Compound  Symmetry  Case  Theory  Result
monoclinic MgY<sub>2</sub>HfO<sub>6</sub>  P2<sub>1</sub>/c  -  HSE06  lattice constant a 5.390 Å; lattice constant b 5.657 Å; lattice constant c 9.502 Å; density 6.542 g/cm³; mean distance to the nearest neighbour 2.101 Å; β of the conventional cell 123.4 °
Ni2In3  P-3m1  Y substituting for In (6-fold site), 11.1% Y  r2SCAN  lattice constant a 4.468 Å; lattice constant c 5.254 Å; mean distance from the doped site to its 6 nearest neighbours 2.754 Å; change in volume per atom 3.237 %